amorphous form of InGaZnO4, O atom (bonded to 1 In, 2 Ga and 1 Zn; 3.23 Å from the defect) at an O vacancy holding one H (charge +1; as H on metal; the missing O was bonded to 1 In, 1 Ga and 2 Zn; nearest metals Ga at 2.0 Å, Zn at 2.2 Å, Zn at 2.4 Å, In at 3.0 Å and Ga at 3.1 Å); r²SCAN (remark: such values missed their lab check; a learned potential made the glass); quadrupole coupling C_Q of ¹⁷O: -2.60 MHz; field-gradient asymmetry η: 0.33
amorphous SiO2 network, one NH3 molecule; transition-state theory on PBE0-D3(BJ) on r2SCAN+rVV10 geometries (remark: not checked against measurements; a learned potential made the glass; uncertain by an order of magnitude or more; a real film may be far more permeable; in some cells a lower path may be missing); log10 of the permeability in mol/(m s Pa) (dilute gas, 200 °C, median over 5 cells): -18.7; log10 of the permeability in mol/(m s Pa) (dilute gas, 400 °C, median over 5 cells): -17.8; log10 of the permeability in mol/(m s Pa) (dilute gas, 900 °C, median over 5 cells): -16.6
hydroxylated monoclinic HfO2(-111), with 2.3 terminal OH and 2.3 bridging OH per nm², band of the antisymmetric C-H stretch of CH3 bonded to Si (mixed with the antisymmetric C-H stretch of CH3 bonded to N; 5 modes per cell) at the reacting site after the step O-H* + SiMe2(NMe2)2 → O-SiMe2(NMe2)* + HNMe2, 1.3 nm² cell; GGA-PBEsol (remark: not checked against measurements; the product may have lower forms; rough, from few k-points); infrared intensity (per cell, summed over both in-plane directions): 31 km/mol